First-principles data

| Compound | Symmetry | Case | Method | Density of states within about 0.4 eV of the Fermi energy [states/eV per atom] | Largest local magnetic moment (spin contribution) [Bohr magnetons] | E_strained − E_unstrained [meV/atom] | ⟨σ∥⟩ (tension positive) [GPa] |
|---|---|---|---|---|---|---|---|
| MgMnRu₂ | R3̄m | (0001)-plane biaxial strain: +3% | PBEsol | 1.132 | 2.480 | 26.39 | 10.14 |